DFT results

Formula	System	Theory	Result
transition state of the gas-phase protolysis RhCp(CO)2 + CH3CH2OH → Rh(CH3CH2O)(CO)2 + CpH	reaction path with spin multiplicity 1	ωB97X-D3(BJ)	forming H–C bond length 1.25 angstrom; Mayer's bond order for the nascent hydrogen-carbon bond 0.63
the transition state of the gas-phase protolysis InCp + N2H4 → In(NH2NH) + CpH	singlet path	ωB97X-D3(BJ)	forming H–C bond length 1.27 angstrom; Mayer's bond order for the nascent hydrogen-carbon bond 0.64
product complex of the gas-phase protolysis Ru(CH3)Cp(CO)2 + HI → Ru(CH3)I(CO)2 + CpH	singlet state	ωB97X-D3(BJ)	H-C bond distance (bond that forms during the reaction) 1.09 angstrom; Mayer bond order of the H–C bond formed in the reaction 0.95
saddle point for the gas-phase Al(CH3)2(NH2) + NH3 → Al(CH3)(NH2)2 + CH4 protonolysis reaction	reaction path with spin multiplicity 1	ωB97X-D3(BJ)	forming H–C bond length 1.44 angstrom; Mayer's bond order for the nascent hydrogen-carbon bond 0.42
product complex for the gas-phase protonolysis reaction Co(CH2CHCH2)(CO)3 + HI → CoI(CO)3 + CH3CHCH2	singlet state	ωB97X-D3(BJ)	H-C bond distance (bond that forms during the reaction) 1.10 angstrom; Mayer bond order of the H–C bond formed in the reaction 0.96
transition state of the gas-phase protolysis TiCpCl3 + HI → TiCl3I + CpH	reaction path with spin multiplicity 1	ωB97X-D3(BJ)	forming H–C bond length 1.27 angstrom; Mayer's bond order for the nascent hydrogen-carbon bond 0.51
the transition state of the gas-phase protolysis Pt(CH3)3Cp + CH3CH2OH → Pt(CH3CH2O)(CH3)2Cp + CH4	singlet path	ωB97X-D3(BJ)	forming H–C bond length 1.34 angstrom; Mayer's bond order for the nascent hydrogen-carbon bond 0.52
saddle point for the gas-phase AlH(CH3)2 + CH3SH → AlH(CH3S)(CH3) + CH4 protonolysis reaction	reaction path with spin multiplicity 1	ωB97X-D3(BJ)	forming H–C bond length 1.54 angstrom; Mayer's bond order for the nascent hydrogen-carbon bond 0.28